Relaxed structures from a DFT study of Hf(NH2)F2 adsorbed on Hf/N-terminated HfN(100)

They can include metastable forms and reference structures, such as a clean host or a free molecule. Learned potentials proposed many of the starting structures, and made any amorphous part.

A slab (F2H2Hf41N41), relaxed in rev-vdW-DF2 with the first 40 atoms held:
86
Lattice="10.1277 0 0 0 10.1277 0 0 0 25" pbc="T T F"
N 0.01 0 6
Hf 5.074 0 6
N 3.048 1.013 6
Hf 8.112 1.013 6
Hf 1.023 2.026 6
N 6.087 2.026 6
Hf 4.061 3.038 6
N 9.125 3.038 6
N 2.035 4.051 6
Hf 7.099 4.051 6
Hf 0.01 5.064 6
N 5.074 5.064 6
Hf 3.048 6.077 6
N 8.112 6.077 6
N 1.023 7.089 6
Hf 6.087 7.089 6
N 4.061 8.102 6
Hf 9.125 8.102 6
Hf 2.035 9.115 6
N 7.099 9.115 6
Hf 0.01 0 8.265
N 5.074 0 8.265
Hf 3.048 1.013 8.265
N 8.112 1.013 8.265
N 1.023 2.026 8.265
Hf 6.087 2.026 8.265
N 4.061 3.038 8.265
Hf 9.125 3.038 8.265
Hf 2.035 4.051 8.265
N 7.099 4.051 8.265
N 0.01 5.064 8.265
Hf 5.074 5.064 8.265
N 3.048 6.077 8.265
Hf 8.112 6.077 8.265
Hf 1.023 7.089 8.265
N 6.087 7.089 8.265
Hf 4.061 8.102 8.265
N 9.125 8.102 8.265
N 2.035 9.115 8.265
Hf 7.099 9.115 8.265
Hf 5.06 0.011 10.524
Hf 8.134 1.021 10.523
Hf 4.031 3.031 10.533
Hf 7.112 4.043 10.525
Hf 0.022 5.034 10.529
Hf 3.04 6.057 10.521
N 1.024 7.089 10.548
Hf 6.087 7.09 10.517
Hf 9.13 8.112 10.52
Hf 2.032 9.143 10.522
N 0.013 0.003 10.558
N 3.045 1.016 10.565
Hf 1.027 2.03 10.615
N 6.086 2.027 10.562
N 9.128 3.033 10.57
N 2.033 4.048 10.554
N 5.077 5.059 10.554
N 8.119 6.076 10.556
N 4.054 8.099 10.557
N 7.096 9.12 10.553
Hf 6.087 2.025 12.709
Hf 5.087 5.065 12.699
Hf 8.108 6.092 12.704
Hf 1.023 7.09 12.687
Hf 4.067 8.088 12.702
Hf 7.088 9.113 12.698
Hf 3.104 0.985 12.818
N 8.091 1.005 12.801
N 4.085 3.048 12.819
Hf 9.069 3.067 12.804
Hf 2.063 4.101 12.843
N 10.126 5.085 12.814
N 3.058 6.096 12.824
N 6.086 7.089 12.843
N 9.116 8.086 12.831
N 2.045 9.09 12.796
Hf 10.107 10.07 12.794
N 1.017 2.018 12.865
N 7.09 4.056 12.857
N 5.086 10.119 12.857
F 0.046 0.121 14.929
Hf 1.071 1.948 15.084
N 1.946 3.958 15.082
H 1.33 4.638 15.543
H 2.83 3.957 15.607
F 1.215 1.748 17.007

A slab (F2H2Hf41N41), relaxed in rev-vdW-DF2 with the first 40 atoms held:
86
Lattice="10.1277 0 0 0 10.1277 0 0 0 25" pbc="T T F"
N 0.01 0 6
Hf 5.074 0 6
N 3.048 1.013 6
Hf 8.112 1.013 6
Hf 1.023 2.026 6
N 6.087 2.026 6
Hf 4.061 3.038 6
N 9.125 3.038 6
N 2.035 4.051 6
Hf 7.099 4.051 6
Hf 0.01 5.064 6
N 5.074 5.064 6
Hf 3.048 6.077 6
N 8.112 6.077 6
N 1.023 7.089 6
Hf 6.087 7.089 6
N 4.061 8.102 6
Hf 9.125 8.102 6
Hf 2.035 9.115 6
N 7.099 9.115 6
Hf 0.01 0 8.265
N 5.074 0 8.265
Hf 3.048 1.013 8.265
N 8.112 1.013 8.265
N 1.023 2.026 8.265
Hf 6.087 2.026 8.265
N 4.061 3.038 8.265
Hf 9.125 3.038 8.265
Hf 2.035 4.051 8.265
N 7.099 4.051 8.265
N 0.01 5.064 8.265
Hf 5.074 5.064 8.265
N 3.048 6.077 8.265
Hf 8.112 6.077 8.265
Hf 1.023 7.089 8.265
N 6.087 7.089 8.265
Hf 4.061 8.102 8.265
N 9.125 8.102 8.265
N 2.035 9.115 8.265
Hf 7.099 9.115 8.265
Hf 5.08 0.013 10.523
Hf 8.105 1.04 10.524
Hf 1.012 2.034 10.516
Hf 4.088 3.054 10.528
Hf 10.108 5.06 10.528
Hf 3.063 6.065 10.523
Hf 6.094 7.056 10.53
Hf 9.111 8.085 10.528
Hf 2.031 9.112 10.512
N 3.045 1.015 10.553
N 6.086 2.024 10.555
N 9.128 3.04 10.567
N 2.034 4.051 10.56
Hf 7.093 4.057 10.628
N 5.08 5.059 10.562
N 8.11 6.078 10.55
N 1.023 7.081 10.556
N 4.065 8.103 10.563
N 7.096 9.117 10.552
N 0.003 10.125 10.551
Hf 3.029 1.012 12.694
Hf 2.04 4.053 12.705
Hf 1.031 7.089 12.699
Hf 4.056 8.118 12.713
Hf 7.097 9.116 12.69
Hf 0.008 10.109 12.693
N 8.114 1.003 12.806
N 1.029 2.016 12.832
Hf 6.031 1.957 12.791
N 4.032 3.021 12.801
Hf 9.194 3.006 12.819
N 0.02 5.07 12.815
Hf 4.997 5.112 12.839
Hf 8.124 6.146 12.833
N 6.073 7.124 12.808
N 9.132 8.126 12.84
N 2.03 9.113 12.838
N 5.056 10.11 12.837
N 7.117 4.029 12.874
N 3.018 6.093 12.851
F 8.909 3.187 14.939
Hf 6.907 4.082 14.924
F 6.153 2.159 15.034
N 8.009 5.932 15.165
H 8.935 5.922 15.607
H 7.486 6.722 15.558

A slab (F2H2Hf41N41), relaxed in rev-vdW-DF2 with the first 40 atoms held:
86
Lattice="10.1277 0 0 0 10.1277 0 0 0 25" pbc="T T F"
N 0.01 0 6
Hf 5.074 0 6
N 3.048 1.013 6
Hf 8.112 1.013 6
Hf 1.023 2.026 6
N 6.087 2.026 6
Hf 4.061 3.038 6
N 9.125 3.038 6
N 2.035 4.051 6
Hf 7.099 4.051 6
Hf 0.01 5.064 6
N 5.074 5.064 6
Hf 3.048 6.077 6
N 8.112 6.077 6
N 1.023 7.089 6
Hf 6.087 7.089 6
N 4.061 8.102 6
Hf 9.125 8.102 6
Hf 2.035 9.115 6
N 7.099 9.115 6
Hf 0.01 0 8.265
N 5.074 0 8.265
Hf 3.048 1.013 8.265
N 8.112 1.013 8.265
N 1.023 2.026 8.265
Hf 6.087 2.026 8.265
N 4.061 3.038 8.265
Hf 9.125 3.038 8.265
Hf 2.035 4.051 8.265
N 7.099 4.051 8.265
N 0.01 5.064 8.265
Hf 5.074 5.064 8.265
N 3.048 6.077 8.265
Hf 8.112 6.077 8.265
Hf 1.023 7.089 8.265
N 6.087 7.089 8.265
Hf 4.061 8.102 8.265
N 9.125 8.102 8.265
N 2.035 9.115 8.265
Hf 7.099 9.115 8.265
Hf 8.111 1.004 10.524
Hf 1.026 2.038 10.517
Hf 4.049 3.067 10.527
Hf 7.074 4.055 10.515
Hf 0.027 5.067 10.517
Hf 6.057 7.079 10.522
Hf 9.127 8.098 10.522
Hf 2.035 9.093 10.524
N 7.091 9.105 10.55
Hf 5.065 10.118 10.52
N 0.017 0 10.557
N 3.045 1.016 10.562
N 6.078 2.022 10.552
N 9.116 3.042 10.559
N 2.038 4.059 10.589
N 5.078 5.064 10.553
Hf 3.048 6.069 10.612
N 8.101 6.071 10.559
N 1.03 7.083 10.579
N 4.056 8.108 10.57
Hf 10.125 0.003 12.708
Hf 3.038 1.017 12.705
Hf 6.086 2.011 12.692
Hf 9.108 3.026 12.704
Hf 8.099 6.072 12.697
Hf 7.105 9.117 12.696
N 5.066 0.007 12.828
N 4.068 3.007 12.811
Hf 1.989 4.023 12.831
N 7.102 4.037 12.811
N 10.08 5.046 12.786
N 3.067 6.098 12.824
Hf 0.954 7.093 12.797
N 6.085 7.092 12.808
Hf 4.055 8.14 12.818
N 2.022 9.14 12.804
N 8.102 1.008 12.853
N 1.005 2.016 12.855
Hf 5.074 5.029 12.853
N 9.101 8.098 12.858
F 3.984 7.84 14.966
N 4.915 5.191 15.096
Hf 2.872 6.04 15.089
H 5.606 5.809 15.54
H 4.942 4.297 15.596
F 1.919 5.726 16.728

A slab (F2H2Hf41N41), relaxed in rev-vdW-DF2 with the first 40 atoms held:
86
Lattice="10.1277 0 0 0 10.1277 0 0 0 25" pbc="T T F"
N 0.01 0 6
Hf 5.074 0 6
N 3.048 1.013 6
Hf 8.112 1.013 6
Hf 1.023 2.026 6
N 6.087 2.026 6
Hf 4.061 3.038 6
N 9.125 3.038 6
N 2.035 4.051 6
Hf 7.099 4.051 6
Hf 0.01 5.064 6
N 5.074 5.064 6
Hf 3.048 6.077 6
N 8.112 6.077 6
N 1.023 7.089 6
Hf 6.087 7.089 6
N 4.061 8.102 6
Hf 9.125 8.102 6
Hf 2.035 9.115 6
N 7.099 9.115 6
Hf 0.01 0 8.265
N 5.074 0 8.265
Hf 3.048 1.013 8.265
N 8.112 1.013 8.265
N 1.023 2.026 8.265
Hf 6.087 2.026 8.265
N 4.061 3.038 8.265
Hf 9.125 3.038 8.265
Hf 2.035 4.051 8.265
N 7.099 4.051 8.265
N 0.01 5.064 8.265
Hf 5.074 5.064 8.265
N 3.048 6.077 8.265
Hf 8.112 6.077 8.265
Hf 1.023 7.089 8.265
N 6.087 7.089 8.265
Hf 4.061 8.102 8.265
N 9.125 8.102 8.265
N 2.035 9.115 8.265
Hf 7.099 9.115 8.265
Hf 8.112 1.013 10.517
Hf 1.031 2.038 10.527
Hf 4.052 3.059 10.526
Hf 7.087 4.057 10.524
Hf 0.035 5.068 10.524
N 8.112 6.077 10.55
Hf 6.062 7.085 10.524
Hf 9.137 8.096 10.524
Hf 2.045 9.094 10.526
Hf 5.065 10.115 10.527
N 0.014 0.003 10.554
N 3.048 1.013 10.56
N 6.082 2.023 10.554
N 9.123 3.043 10.555
N 2.04 4.056 10.563
N 5.071 5.066 10.562
Hf 3.048 6.077 10.605
N 1.025 7.087 10.561
N 4.057 8.097 10.563
N 7.102 9.11 10.555
Hf 0.011 0.011 12.701
Hf 3.048 1.013 12.709
Hf 6.085 2.014 12.701
Hf 9.108 3.034 12.704
Hf 8.112 6.077 12.692
Hf 7.116 9.119 12.705
N 8.112 1.013 12.844
N 4.068 3.02 12.806
Hf 2.001 3.987 12.802
N 7.111 4.045 12.839
Hf 5.124 5.038 12.796
N 10.117 5.053 12.802
N 3.048 6.077 12.849
Hf 0.973 7.115 12.796
N 6.107 7.099 12.803
N 9.114 8.108 12.839
Hf 4.095 8.166 12.801
N 2.029 9.133 12.806
N 5.083 0.013 12.861
N 1.014 2.012 12.861
F 4.893 5.152 14.961
F 1.203 6.999 14.961
Hf 3.045 6.072 15.067
N 3.039 6.05 17.119
H 3.772 5.671 17.721
H 2.3 6.41 17.726
